Simulation summary

the reaction Ir(MeCp)(cod)* + O* → Ir(MeCp)* + cyclo[CH(O)CH2CH2CHCHCH2CH2CH]* on Ir(211), cod: 1,5-cyclooctadiene / RPBE//rev-vdW-DF2 (remark: a much lower path may exist) / ETS − EIS, with the reactants adsorbed separately as the initial state 2.69 eV
Pca2₁ HfO2 with In on 3.12% and Ta on 3.12% of the cation sites, no applied stress, Hf30InTaO64 quasirandom supercell (one configuration), homogeneous reversal via polar-spacer layer interchange / r2SCAN meta-GGA (remark: the same calculation in r2SCAN+rVV10 missed its lab check; real films switch at far lower fields) / intrinsic coercive field for forward switching, from the steepest slope of the energy path 19.0 MV/cm / ideal coercive field from the steepest point of the switching energy profile, backward 18.6 MV/cm
Si–C bond cleavage in the SiC or SiCO cluster model Si(OH)3-CH2SiH3 by NH2O⁻ in aqueous solution, plus 3 explicit H2O, etchant conc. 1 M, proceeding associatively / r²SCAN-D4/SMD//B3LYP-D4 (remark: this method missed its lab check; the change with temperature is unreliable; B3LYP-D4 and ωB97M-V disagree, so the saddle may be misplaced) / log10 of the reaction rate per bond in 1/s from the Eyring equation at 80 °C with 1 M etchant -6.0
aqueous equilibrium [Ga(H2O)6]³⁺ + P2O7⁴⁻ ⇌ [Ga(HP2O7)(OH)(H2O)3]⁻ + 2 H2O, ligand, in any protonation state: pyrophosphate / PBE0-D3(BJ)/SMD//B3LYP-D4 with 12 explicit outer waters (remark: the same calculation in ωB97M-V/SMD missed its lab check; the method's mean absolute error on like measurements is 2.2 log units) / log10 of the complex formation constant at 25 °C 16.8
amorphous In-Ga-Zn oxide (In:Ga:Zn = 1:2:1), O atom (neighbours Ga at 1.89 Å (which has 3 O), Ga at 1.90 Å (5 O), Ga at 2.09 Å (5 O), Zn at 2.23 Å (5 O); 3.09 Å from the defect) at an O vacancy (charge +1; the missing O was bonded to 2 Ga and 1 Zn; nearest metals Ga at 1.7 Å, Zn at 2.0 Å, Ga at 2.6 Å, Zn at 3.4 Å and Ga at 3.5 Å) / HSE06 on r²SCAN geometries (remark: not checked against measurements; a learned potential made the glass; this form is never the stable one in HSE06) / ¹⁷O isotropic hyperfine coupling constant -65.9 MHz / smallest-magnitude principal value of the ¹⁷O hyperfine tensor -56.3 MHz / intermediate-magnitude ¹⁷O A-tensor principal component -56.6 MHz / ¹⁷O hyperfine coupling Azz (largest-magnitude principal value) -84.8 MHz
hydrogenated a-SiCN containing 21 atom % H (Si46N32C26H28 supercell), reaction Si-C + NH3 → Si-NH2 + H-C of one molecule with one Si-C bond, product state for one representative 1.9 Å Si–C bond, attacked Si initially coordinated by 2 N and 2 C, leaving C by 2 H and 2 Si at 107°, 110° and 112° to that bond / r²SCAN+rVV10 (remark: the glass is a bond-switching model) / Bader charge on Si at the site of attack 3.04 e / QTAIM charge of the leaving C atom -0.70 e / Bader charge of the nitrogen from the molecule -1.68 e / Bader charge on the transferred H atom 0.01 e
gaseous Ru(CO)3, name: tricarbonylruthenium / ωB97M-V//ωB97X-D3(BJ) / ground-state multiplicity 1
clean (0001) surface of ruthenium, reaction Ru(tmm)(CO)3 → Ru(tmm)(CO)2* + CO* (Ru(tmm)(CO)3 = tricarbonyl(trimethylenemethane)ruthenium) at a full inhibitor layer of thiophene (bound by thiophene → C4H4S*; 2.5 per nm²), at a gas pressure of 10 Pa, in a 1.57 nm² simulation cell / transition-state theory on r²SCAN+rVV10 (remark: not checked against measurements; an unconfirmed saddle; the product can fall back, so it assumes a further step that takes 1 s; with estimated vibrations) / log10(net TOF / s⁻¹) at 150 °C, without competing reactions 2.2 / log10(net TOF / s⁻¹) at 250 °C, without competing reactions 1.4 / log10(net TOF / s⁻¹) at 350 °C, without competing reactions -0.6
Pt in Fm-3m, interstitial O, most stable site, O next to 4 Pt, O taken from O2 gas / PBEsol on rescaled r²SCAN geometries (remark: the same calculation in r2SCAN missed its lab check on heats of solution; run without spin, though r2SCAN would give the crystal moments) / solution energy E_sol excluding zero-point energy 1.66 eV / ZPE-corrected solution energy (ZPE from r2SCAN) 1.71 eV
the asymmetric 44.4° grain boundary (1 -11 5)/(-1 -1 1) (Σ21) in fcc Rh / DFT (PBEsol) (remark: not checked against measurements) / specific grain boundary energy 1.64 J m⁻²
h-BN, Ni-for-B substitution / HSE06 hybrid DFT (remark: less sure for a partly filled d or f shell; the host's gap may be too narrow; this method missed its lab check) / charge-state transition level (0/+1) referenced to the VBM 0.57 eV / charge-state transition level (0/+1) under the CBM 4.94 eV / charge-state transition level (-1/0) referenced to the VBM 2.49 eV / charge-state transition level (-1/0) under the CBM 3.03 eV
a-Si3N4 with 4.3 NH2/nm² and 4.3 NH/nm², reaction [C4H10N]H* + HfCp(NMe2)3 → [C4H10N]Hf(C5H5)(NMe2)2* + HNMe2 (HfCp(NMe2)3 = (cyclopentadienyl)tris(dimethylamido)hafnium) at a full inhibitor layer of butylamine (bound by BuNH2 → C4H11N*; 1.7 per nm²), less one molecule per cell,, lateral cell area: 1.16 nm² / r²SCAN+rVV10 (remark: one patch of a glass that a learned potential made; the slab has a lower form) / reacting H-N distance at the transition state (shorter of two) 1.29 angstrom / longer of the two H-N distances involved in the reaction at the transition state 1.33 angstrom / reacting Hf-N distance at the transition state (shorter of two) 2.21 angstrom / longer of the two Hf-N distances involved in the reaction at the transition state 3.74 angstrom